Computed values

orthorhombic In₅N₂P₃ in Imm2, orthorhombic by PBEsol => volume per atom 20.8 Å³/atom